MACE-MPA-0 (machine-learned potential) gives substitutional magnesium on the scandium site (Mg_Sc) in C15 ScNi2 (1 in 8) an energy of substitution of 0.57 eV. r2SCAN+D4 gives P substituting for Te (site 4 of 4) in Ga8Te4SeS3 (Pm) (1 in 8) an energy of substitution of 1.05 eV. r2SCAN+rVV10 predicts that substitutional manganese on the zinc site (Mn_Zn) in Zn2SiO4-II (1 in 12) has an energy of substitution of -0.53 eV. PET-OMat-S (machine-learned potential) predicts that substitutional germanium on the antimony site (Ge_Sb) (next to 3 Ag) in Ba2AgAuSb2 (P-6m2) (1 in 8) has an energy of substitution of 1.16 eV. r2SCAN+SOC predicts that substitutional indium on the germanium site (In_Ge) (9-fold site) in LaNi6Ge4 (P-6m2) (1 in 12) (remark: doubtful: it includes the strain energy of another functional's geometry) has an energy of substitution of 1.01 eV. PBEsol gives Nb substituting for Zr in AlB2-type ZrB2 (P6/mmm) (1 in 8) an energy of substitution of 0.84 eV. HSE06 gives Pd substituting for Ir in YIrZn (Cmcm) (1 in 12) (remark: doubtful: it includes the strain energy of another functional's geometry) an energy of substitution of -0.47 eV. PBEsol predicts that substitutional arsenic on the silicon site (As_Si) in Ca4Al3Si (Pmm2) (1 in 4) has an energy of substitution of -1.18 eV. HSE06 gives substitutional manganese on the titanium site (Mn_Ti) in Sn2TiO4 (P4_2/mbc) (1 in 4) (remark: doubtful: it includes the strain energy of another functional's geometry) an energy of substitution of 4.91 eV. PBEsol gives substitutional lead on the aluminum site (Pb_Al) in Ir3RhAl4 (I4/mmm) (1 in 16) an energy of substitution of 4.40 eV. HSE06 predicts that N substituting for P in B4PAs2Sb (Pmm2) (1 in 8) has an energy of substitution of 2.73 eV. BEEF-vdW gives Fe substituting for Ru in TaRuCoZn (F-43m) (1 in 8) an energy of substitution of 0.58 eV. PBEsol gives substitutional gold on the zinc site (Au_Zn) (next to 4 Te) in ordered ZnS0.2Se0.4Te0.4 (I-4m2) (1 in 15) an energy of substitution of 1.30 eV. r2SCAN+SOC gives Na substituting for Ge in β-MoGe2 (I4/mmm) (1 in 18) (remark: doubtful: it includes the strain energy of another functional's geometry) an energy of substitution of 1.90 eV. r2SCAN+D3(BJ) gives substitutional gold on the mercury site (Au_Hg) in metacinnabar (HgS) (1 in 27) an energy of substitution of 1.32 eV. PBEsol predicts that substitutional iron on the aluminum site (Fe_Al) in CuAl2O4 (I4_1/amd) (1 in 8) (remark: doubtful) has an energy of substitution of 3.60 eV.